DFT (PBEsol) run on BaCrO4 (I41/amd), (100) surface, 3.9 Å film finished: E_vac − E_CBM = 3.88 eV
HSE06 hybrid DFT run on MgZn₂Se₂Te (Imm2), (100)-oriented surface, 4.1 Å film finished: E_vac − E_CBM = 2.91 eV
sX-LDA run on Li₂AgAsS₄ (I4̄2m), (100)-oriented surface, 13.9 Å film finished: E_vac − E_CBM = 4.68 eV
r2SCAN meta-GGA run on ordered Ga₀.₅In₀.₅As (Pmc2₁), (110)-oriented surface, 10.7 Å film finished: E_vac − E_CBM = 4.04 eV